DFT results

formula	case	functional	remark	shortest bond length Sb-Si [Å]	longest bond length Sb-Si [Å]	bond length Sb-Ge [Å]	height above the adsorbate-free surface's top heavy atom [Å]
(101) surface of α-cristobalite SiO2 with a single-silanol density of 4.9 nm⁻²	Sb atom (in C10H28GeO2SbSi2; bonded to 2 Si and Ge) of the adsorbed product of the step O-Ge(OEt)3* + Sb(SiMe3)3 → O-Ge(OEt)2(Sb(SiMe3)2)* + SiMe3(OEt) (earlier: Ge(OEt)4 binds at O-H and loses OEt as EtOH), at a coverage of 0.61/nm²	r2SCAN+rVV10	the product may have lower forms	2.60	2.62	2.60	3.7